1. VReS₄ (P6̄m2), lattice fixed to that of MoReS₄: rev-vdW-DF2 net moment 0.10 μB/atom
2. Sr₄TiCr₆O₁₆ (I4̄3m): r2SCAN net moment 0.59 μB/atom
3. MnPTe3, sheet: r2SCAN net moment 0.36 μB/atom
4. TiVO₄ (Cm), +2% [010] uniaxial strain: PBE net moment 0.17 μB/atom
5. CdCrTe₂ (R3m): PBEsol net moment 1.00 μB/atom
6. Mn₂Zn₂OF₆ (Fd3̄m): PBE+U net moment 0.00 μB/atom
7. Ca₂CoAg (P4/mmm): r2SCAN net moment 0.17 μB/atom
8. Pb₂BiVO₆ (P4/mmm): r2SCAN+rVV10 (remark: not the ground state) net moment 0.10 μB/atom